Computed values

## Cu (111), bare, reaction Hf(NMe2)4 → C8H23HfN4* + H* (by C-H scission; Hf(NMe2)4 = tetrakis(dimethylamido)hafnium) at a full inhibitor layer of octylphosphonic acid (bound by OctPO3H2 → PC8H18O3* + ½ H2; 5.4 per nm²), supercell area 1.48 nm², p_gas = 10 Pa
transition-state theory on r2SCAN+rVV10 results
remark: not checked against measurements; a structure isn't fully relaxed; a surface atom is drawn up, over an unknown barrier; from a constrained structure, not a true saddle; its electronic state is in doubt; the inhibitors move aside, over an unknown barrier; with estimated vibrations
log10 of the pre-exponential factor for the reaction from the adsorbed state in s⁻¹ at 250 °C: 9.9
decadic logarithm of the rate coefficient in s⁻¹ for reaction out of the adsorbed state at 250 °C: -43.5

## Ru (0001), bare, reaction Rh(acac)3 → Rh(acac)2* + acac* (Rh(acac)3 = tris(acetylacetonato)rhodium) at a full inhibitor layer of aniline (bound by aniline → C6H6N* + ½ H2; 1.9 per nm²), supercell area 1.57 nm², p_gas = 10 Pa
transition-state theory on r2SCAN+rVV10 results
remark: not checked against measurements; with estimated vibrations
log10 of the pre-exponential factor for the reaction from the adsorbed state in s⁻¹ at 250 °C: 9.1
decadic logarithm of the rate coefficient in s⁻¹ for reaction out of the adsorbed state at 250 °C: -9.9

## amorphous HfO2 with 6.7×10¹⁴ OH/cm², reaction Hf(NMe2)4 → HfC8H24N4(H)* (in which the surface's O-H bond parts, with what it took from the surface in brackets; Hf(NMe2)4 = tetrakis(dimethylamido)hafnium) at a full inhibitor layer of octylphosphonic acid (bound by OctPO3H2 + OH* → PC8H17O3* + H* + H2O; 5.0 per nm²), supercell area 1.19 nm², p_gas = 10 Pa
transition-state theory on r2SCAN+rVV10 results
remark: not checked against measurements; from a constrained structure, not a true saddle; one patch of a glass that a learned potential made; the reference layer relaxed to a lower form; with estimated vibrations
log10 of the pre-exponential factor for the reaction from the adsorbed state in s⁻¹ at 250 °C: 9.9
decadic logarithm of the rate coefficient in s⁻¹ for reaction out of the adsorbed state at 250 °C: -83.8

## bare Mo(110), reaction AlCl3 → AlCl2* + Cl* at a full inhibitor layer of butanethiol (bound by BuSH → C4H9S* + ½ H2; 5.9 per nm²), less one molecule per cell,, 1.54 nm² cell, gas at 10 Pa
transition-state theory on r2SCAN+rVV10 results
remark: not checked against measurements; from a constrained structure, not a true saddle; the top may be a constrained point on the way into the layer; with estimated vibrations
log10 of the pre-exponential factor for the reaction from the adsorbed state in s⁻¹ at 250 °C: 12.9
decadic logarithm of the rate coefficient in s⁻¹ for reaction out of the adsorbed state at 250 °C: 6.0

## amorphous SiO2 with 4.1 OH per nm², reaction O-[C10H23Si]* + MoO2Cl2 → O-MoOCl2(O[C10H23Si])* at a full inhibitor layer of (dimethylamino)dimethyl(octyl)silane (bound by SiMe2(nOct)(NMe2) + H* → SiC10H23* + C2H7N; 2.8 per nm²), less one molecule per cell,, 1.45 nm² cell, gas at 10 Pa
transition-state theory on r2SCAN+rVV10 results
remark: not checked against measurements; one patch of a glass that a learned potential made; the reference layer relaxed to a lower form; the slab has a lower form; with estimated vibrations
log10 of the pre-exponential factor for the reaction from the adsorbed state in s⁻¹ at 400 °C: 13.2
decadic logarithm of the rate coefficient in s⁻¹ for reaction out of the adsorbed state at 400 °C: 0.0

## bare (100) face of TiN, reaction [C2H3O2]* + RuCpEt(CO)2 → [C2H3O2]Ru(C5H5)Et(CO)* + CO (RuCpEt(CO)2 = dicarbonyl(cyclopentadienyl)(ethyl)ruthenium) at a full inhibitor layer of acetic acid (bound by AcOH → C2H3O2* + ½ H2; 5.6 per nm²), less one molecule per cell,, supercell area 1.78 nm², p_gas = 10 Pa
transition-state theory on r2SCAN+rVV10 results
remark: not checked against measurements; from a constrained structure, not a true saddle; with estimated vibrations
log10 of the pre-exponential factor for the reaction from the adsorbed state in s⁻¹ at 250 °C: 12.0
decadic logarithm of the rate coefficient in s⁻¹ for reaction out of the adsorbed state at 250 °C: -21.7

## O-Ru(EtCp)*-modified a-Ta2O5 (4.7 OH per square nanometre), the chemisorbed product of O-H* + Ru(EtCp)(NC4H4) → O-Ru(EtCp)* + pyrrole, reaction Ru(EtCp)* + H2 → RuH(EtCp)* + H* (with that H on an atom that held the fragment), supercell area 1.27 nm², p_gas = 10 Pa
transition-state theory on r2SCAN+rVV10 results
remark: not checked against measurements; one patch of a glass that a learned potential made; the slab has a lower form; with estimated vibrations
log10 of the pre-exponential factor for the reaction from the adsorbed state in s⁻¹ at 250 °C: 12.8
decadic logarithm of the rate coefficient in s⁻¹ for reaction out of the adsorbed state at 250 °C: -0.1

## pristine Si–Co–Si trilayer-terminated CoSi2(111), reaction Hf(NMe2)4 → C8H23HfN4* + H* (by C-H scission; Hf(NMe2)4 = tetrakis(dimethylamido)hafnium) at a full inhibitor layer of (dimethylamino)trimethylsilane (bound by SiMe3(NMe2) → SiC5H14N* + H*; 2.7 per nm²), supercell area 1.10 nm², p_gas = 10 Pa
transition-state theory on r2SCAN+rVV10 results
remark: not checked against measurements; from a constrained structure, not a true saddle; with estimated vibrations
log10 of the pre-exponential factor for the reaction from the adsorbed state in s⁻¹ at 250 °C: 6.5
decadic logarithm of the rate coefficient in s⁻¹ for reaction out of the adsorbed state at 250 °C: -30.7